First-principles data

| Crystal | Space group | Method | Unscreened plasma frequency [eV] | v_F,rms [×10⁵ m/s] | Product of resistivity and mean free path [×10⁻¹⁶ Ω m²] | Minimum plasma frequency [eV] | ħω_p (max) [eV] | Figure of merit ρλ along the optimal transport axis [×10⁻¹⁶ Ω m²] |
|---|---|---|---|---|---|---|---|---|
| TiNb2Sb | Ama2 | r²SCAN | 3.05 | 2.32 | 13.5 | 2.97 | 3.10 | 13.2 |
| TaNb₂Mn₉ | R3̄m | r²SCAN | 1.20 | 1.01 | 38.1 | 1.09 | 1.26 | 36.3 |